Calculated properties

Pt3FeMn2 (Cmmm, no. 65); PBE; net moment: 1.60 μB/atom